{"formula": "RuCo₂Ni", "sg": "P-6m2, #187", "case": "substitutional iron on the ruthenium site (FeRu), 1 in 9", "xc": "r2SCAN", "density of states within about 0.4 eV of the Fermi level [states/eV per atom]": 0.959, "spin polarisation near the Fermi level [%]": -33.69, "largest spin moment on one atom [μB]": 2.840}
{"formula": "AlB2-type chromium diboride", "sg": "P6/mmm, #191", "case": "substitutional titanium on the chromium site (TiCr), 1 in 8", "xc": "r2SCAN", "density of states within about 0.4 eV of the Fermi level [states/eV per atom]": 0.335, "spin polarisation near the Fermi level [%]": 56.20, "net spin moment of the cell [μB]": 13.88, "largest spin moment on one atom [μB]": 2.145}
{"formula": "NbMo₃", "sg": "P4/mmm, #123", "case": "substitutional hafnium on the niobium site (HfNb), 1 in 8", "xc": "r²SCAN+SOC", "density of states within about 0.4 eV of the Fermi level [states/eV per atom]": 0.525}
{"formula": "Ca₂MgCu₄Si₃", "sg": "C222, #21", "case": "substitutional yttrium on the calcium site (YCa), 1 in 6", "xc": "HISS", "density of states within about 0.4 eV of the Fermi level [states/eV per atom]": 0.320}
{"formula": "Sc₅Ga₂Sn", "sg": "Fmmm, #69", "xc": "N12", "density of states within about 0.4 eV of the Fermi level [states/eV per atom]": 1.164}
{"formula": "VNi₂Zn", "sg": "Cmmm, #65", "xc": "MS-PBEl", "density of states within about 0.4 eV of the Fermi level [states/eV per atom]": 0.692}
{"formula": "Sc₂Co₃Si", "sg": "P6₃/mmc, #194", "xc": "PBEsol", "density of states within about 0.4 eV of the Fermi level [states/eV per atom]": 0.948}
{"formula": "Sc₄SbTeS₂", "sg": "P2/m, #10", "xc": "LAK", "density of states within about 0.4 eV of the Fermi level [states/eV per atom]": 0.457}
{"formula": "SrPd₃Ga", "sg": "P4/nmm, #129", "xc": "HSE06", "density of states within about 0.4 eV of the Fermi level [states/eV per atom]": 0.276}
{"formula": "MgHf₄InC₂", "sg": "P-6m2, #187", "xc": "r2SCAN", "density of states within about 0.4 eV of the Fermi level [states/eV per atom]": 0.422}
{"formula": "TaNiGe", "sg": "P-62m, #189", "case": "neutral missing nickel atom (VNi), 27-atom cell", "xc": "PBEsol", "density of states within about 0.4 eV of the Fermi level [states/eV per atom]": 0.625}
{"formula": "AgAuIn₂Te₈", "sg": "P-1, #2", "xc": "HSE06", "density of states within about 0.4 eV of the Fermi level [states/eV per atom]": 0.219}
{"formula": "ScTi₃", "sg": "Pmmn, #59", "xc": "r2SCAN", "density of states within about 0.4 eV of the Fermi level [states/eV per atom]": 1.133}
{"formula": "YbPt₂B", "sg": "P6₂22, #180", "xc": "r2SCAN", "remark": "doubtful: the average over energy may be far from the value at the Fermi level itself, and can even change the other way", "density of states within about 0.4 eV of the Fermi level [states/eV per atom]": 3.856}
{"formula": "Cr₃GaHfSe₈", "sg": "R3m, #160", "case": "neutral missing chromium atom (VCr), 26-atom cell", "xc": "PBEsol", "density of states within about 0.4 eV of the Fermi level [states/eV per atom]": 0.380, "spin polarisation near the Fermi level [%]": 58.47, "net spin moment of the cell [μB]": 12.02, "largest spin moment on one atom [μB]": 2.731}
{"formula": "W₄Ag", "sg": "I4/m, #87", "case": "substitutional palladium on the silver site (PdAg), 1 in 5", "xc": "HSE06", "density of states within about 0.4 eV of the Fermi level [states/eV per atom]": 0.601}
{"formula": "Ba3Pd7Ag2", "sg": "C2/m", "xc": "r2SCAN", "density of states within about 0.4 eV of the Fermi level [states/eV per atom]": 0.264}
{"formula": "MgIn₇La₄Pt₂Li₂", "sg": "P1, #1", "xc": "HSE06", "density of states within about 0.4 eV of the Fermi level [states/eV per atom]": 0.516}
{"formula": "LaScTiIr₂", "sg": "I-4m2, #119", "case": "substitutional lutetium on the scandium site (LuSc), 1 in 5", "xc": "HSE06", "density of states within about 0.4 eV of the Fermi level [states/eV per atom]": 0.723}
{"formula": "Y₂CoNi₃Ga₄", "sg": "P-4m2, #115", "xc": "BEEF-vdW", "density of states within about 0.4 eV of the Fermi level [states/eV per atom]": 0.703}
{"formula": "MgRhCuSn", "sg": "F-43m, #216", "case": "substitutional indium on the tin site (InSn), 12.5% In", "xc": "r2SCAN", "density of states within about 0.4 eV of the Fermi level [states/eV per atom]": 0.397}
{"formula": "Sr₂Mg₂SiGe", "sg": "P4mm, #99", "case": "substitutional zinc on the magnesium site (ZnMg), 1 in 8", "xc": "HISS", "density of states within about 0.4 eV of the Fermi level [states/eV per atom]": 0.054}
{"formula": "Ru₂Si", "sg": "Pnma, #62", "xc": "r2SCAN", "density of states within about 0.4 eV of the Fermi level [states/eV per atom]": 0.741}
{"formula": "Ca₂MgCu₂", "sg": "P-3m1, #164", "case": "neutral missing calcium atom (VCa), 30-atom cell", "xc": "r²SCAN+rVV10", "density of states within about 0.4 eV of the Fermi level [states/eV per atom]": 0.604}
{"formula": "V₃Cr₃Mn₂", "sg": "Pmmm, #47", "case": "substitutional tin on the chromium site (Sn_Cr) (next to 2 Cr and 6 V), 1 in 12", "xc": "PBEsol", "density of states within about 0.4 eV of the Fermi level [states/eV per atom]": 0.653}
{"formula": "Zr₃Nb₂N₅", "sg": "C2/m, #12", "xc": "r2SCAN", "density of states within about 0.4 eV of the Fermi level [states/eV per atom]": 0.318}
{"formula": "Ti₂Zr₂MoC₅", "sg": "R3m, #160", "case": "neutral titanium-on-zirconium antisite defect (TiZr) (site 1 of 2), 40-atom cell", "xc": "AM05", "density of states within about 0.4 eV of the Fermi level [states/eV per atom]": 0.265}
{"formula": "Ag4Zn2Al", "sg": "Cmmm", "case": "Sn substituting for Al, 1 in 4", "xc": "HSE06", "density of states within about 0.4 eV of the Fermi level [states/eV per atom]": 0.241}
{"formula": "Mg₃Zr", "sg": "P6₃/mmc, #194", "case": "neutral missing magnesium atom (VMg), 24-atom cell", "xc": "LDA", "density of states within about 0.4 eV of the Fermi level [states/eV per atom]": 0.771}
{"formula": "LaSc2O4", "sg": "Fd-3m", "case": "neutral Sc-on-La antisite, 56-atom cell", "xc": "HSE06", "density of states within about 0.4 eV of the Fermi level [states/eV per atom]": 0.323}
{"formula": "Ti₄CSb₂P", "sg": "P-3m1, #164", "case": "substitutional arsenic on the antimony site (AsSb), 1 in 8", "xc": "r2SCAN", "density of states within about 0.4 eV of the Fermi level [states/eV per atom]": 0.579}
{"formula": "Zr₃FeAl₃Si₂", "sg": "P-62m, #189", "case": "substitutional hafnium on the zirconium site (HfZr), 11.1% Hf", "xc": "r²SCAN-L", "density of states within about 0.4 eV of the Fermi level [states/eV per atom]": 0.636}